First-principles data

amorphous In-Zn oxide (In:Zn = 1:3), Zn atom (bonded to 4 O; 3.83 Å from the defect) at an O vacancy (charge +2; the missing O was bonded to 2 In and 2 Zn; nearest metals In at 2.4 Å, In at 2.5 Å, Zn at 2.5 Å, Zn at 2.9 Å and Zn at 2.9 Å)
functional: LAK on r²SCAN geometries
remark: such values missed their lab check; a learned potential made the glass
⁶⁷Zn quadrupolar coupling constant C_Q: 19.0 MHz

bare CoSi2(111), ending in a Si-Co-Si trilayer, Mo atom (bonded to 6 F) of intact adsorbed MoF6, coverage 0.91 per nm²
functional: PBEsol ΔSCF on r²SCAN+rVV10 geometries
remark: its lab check passed, but had no case like this; partly dissociated, with a bond stretched by over 18%; its calibration, in a metal, may not carry over; at best metastable, as a reacted form is lower; about the mean of a spin-split line; less sure for a transition metal in a compound
Mo 3d5/2 BE (vs. EF, one-point calibration to experiment): 229.30 eV

Ta (space group P42/mnm, no. 136), sulfur diffusing interstitially, along [001], the fastest diffusion direction
functional: r²SCAN + harmonic transition-state theory
remark: not checked against measurements
base-10 logarithm of the diffusivity D (m²/s) at 100 °C: -20.4
base-10 logarithm of the diffusivity D (m²/s) at 400 °C: -14.1
base-10 logarithm of the diffusivity D (m²/s) at 800 °C: -11.2
diffusion activation energy Q (from the slope of the Arrhenius plot at 400 °C): 1.04 eV
log10 D0 (D0 in m²/s, T = 400 °C): -6.3

wurtzite GaN, cadmium-manganese pair (Cd(Ga)–Mn(Ga)), charge -1, spin 2, about Cs symmetry, nucleus: Ga with 4 N at 1.90 to 1.96 Å, 3.2 Å from the atom with the most spin, mean of 2 alike
functional: DD-PBE0 on HSE06 geometries
⁶⁹Ga quadrupole coupling constant: -9.62 MHz
Voronoi spin population of the atom: 0.013 electrons

In dangling bond (backed by two As and two O) with added Cl near the interface of Al2O3 on In-terminated InAs(001), 1.0 Å into the InAs from interface 1, its upper cation-terminated (001) face against Al2O3
functional: HSE06
remark: one site in one model; the site was built around H, so may be tight; a lower structure may be missing; the passivant also bonds to other atoms; includes a wider rearrangement of the stack; not checked against measurements
chlorine binding energy referenced to the free atom (Fermi energy at the InAs valence-band maximum, positive if favourable): 1.01 eV
chlorine binding energy referenced to the isolated atom (Fermi energy at the center of the InAs bandgap, positive if favorable): 1.14 eV
E_bind(Cl) (isolated-atom reference, exothermic positive, EF = E_CBM of InAs): 1.26 eV

the reaction Co(CH3CH(CH2)CH3)(tmeda)Cl* → Co(tmeda)Cl* + CH3CH(CH2)CH3* on Al/Co-terminated CoAl(110), tmeda: tetramethylethylenediamine
functional: RPBE//rev-vdW-DF2
remark: a bond is so stretched that an adsorbate may be little more than its pieces; no saddle was found on the path; further bonds break past the saddle
top of the proposed energy profile, referenced to the adsorbed reactant: 0.34 eV

hydrogen-terminated silicon (111) surface with a single hydrogen atom on every outermost silicon atom, ordered monolayer of the alkene C8H3F5 (Si-H* + R-CH=CH2 → Si-CH2CH2R*, R = pentafluorophenyl)
functional: rev-vdW-DF2
remark: not checked against measurements; a small difference, which magnifies errors
reaction energy ΔEr per molecule inserted into the monolayer (from 2.61 to 3.13 molecules/nm², negative if downhill): -2.1 eV
reaction energy ΔEr per molecule inserted into the monolayer (from 3.13 to 3.91 molecules/nm², negative if downhill): -2.3 eV

otherwise H-covered Ge(001)-2×1, reaction B2H6(g) → BH3* + BH3(g) (dissociative adsorption; one BH3 stays on the Ga atom) at the two atoms of one dimer (bare Ge and bare Ga), 2.56 nm² cell
functional: r²SCAN+rVV10
remark: not checked against measurements
E_ads before reaction (negative = bound): -0.36 eV
E(separated products) − E(separated reactants): 0.63 eV

adsorbate-free Sc2O3(111) (bixbyite), ligand transfer O* + SO2Cl2 → O-SO2Cl* + Cl*, which hands Cl to a top Sc atom (originally bonded to 5 O), in-plane supercell area: 1.67 nm2
functional: ωB97M-V//r²SCAN+rVV10
remark: not checked against measurements; the ligand ends on another atom
activation energy from the adsorbed state: 0.82 eV
ΔETS (relative to the separated reactants): -0.21 eV
reverse activation barrier, Ea,rev: 3.19 eV
effective activation energy Ea,eff (largest uphill climb from any state to a later one): 0.82 eV

HfZrO4 (space group Cmmm, no. 65), silver dopant on a zirconium site (Ag(Zr)), each chemical potential set to the energy per atom of the pure element
functional: r²SCAN with HSE06 band edges
remark: not checked against measurements
formation energy (EF = Eg/2): 10.78 eV
favored charge state for the Fermi level at the gap center: -2 e

the reaction Ni(tmeda)Cl2* → NiCl2* + tmeda* on Al/Ni-terminated NiAl(110) precovered with 5.5 C2H5 per nm², 1.64 nm² cell, tmeda: tetramethylethylenediamine
functional: RPBE//rev-vdW-DF2
remark: the layer has a lower arrangement that the search missed; the search may have missed a lower arrangement of the layer; the clean surface's value is doubtful; DFT didn't follow the whole path; may be bound too weakly, as this method favours another spin; it binds differently on the clean surface
change in transition-state energy from the clean surface, with both energies relative to the gas: 1.57 eV

aqueous Cd(OH)(H2O)2-SH + H3PO4 reaction (Cd–S cleavage, CdS cluster model), 3 more waters included explicitly, 1 mol dm⁻³ etchant, proceeds directly with no adduct
functional: ωB97M-V/C-PCM//B3LYP-D4
remark: this method missed its lab check; the metal has fewer neighbors than in many solids, so may react far more easily than its film; the metal may hold too few waters; ωB97M-V's barriers on metals are below measured ones
activation free energy at 25 °C (largest rise from the reactants or any earlier minimum, on or off the pathway): 57.6 kJ/mol
log10 of the Eyring rate constant per bond (s⁻¹) at 25 °C and 1 M etchant: 2.7

N-doped m-Hf0.5Zr0.5O2 (P21/c), 3.12% of anion sites substituted, with 1.56% compensating O vacancies, on a (001) polar-phase template at 0% epitaxial strain, in its own energetically favored orientation, one Hf16Zr16O61N2 quasirandom configuration
functional: r²SCAN+rVV10
remark: not checked against measurements
energy above the polar Pca2_1 film: -42.5 meV per formula unit

unsupported (001) nanosheet of 6 cation layers taken from the θ polymorph of Al2O3 (C2/m), indexed on a 11.8 × 2.9 × 5.6 Å cell, 2×1 supercell, 1 extra O per face bound as peroxide, per 34 Å² cell
functional: r²SCAN on r²SCAN+rVV10 geometries
remark: not checked against measurements
oxygen adsorption energy E_ads per adatom in the peroxo configuration, with respect to the clean film and O2 (exothermic if negative): -0.506 eV

gas-phase abstraction MoO2(acac)2 + CH3 → MoO2(CH3C(O)CHC(CH2)O)(acac) + CH4, acac: acetylacetonate
functional: r²SCAN-D4//ωB97X-D3(BJ)
remark: the same calculation in ωB97M-V missed its lab check on activation energies
enthalpy of the doublet transition state relative to the separated reactants at 298 K: 15.9 kJ/mol

amorphous indium zinc oxide with an atomic In:Zn ratio of 2:1, O atom (bonded to 3 In and 1 Zn; 3.86 Å from the defect) at an O vacancy (charge +2; the missing O was bonded to 2 In and 2 Zn; nearest metals Zn at 2.0 Å, In at 2.2 Å, Zn at 2.3 Å, In at 2.4 Å and In at 3.6 Å)
functional: LAK on r²SCAN geometries
remark: such values missed their lab check; a learned potential made the glass; includes a lasting rearrangement of the glass
NQCC C_Q for ¹⁷O: -3.11 MHz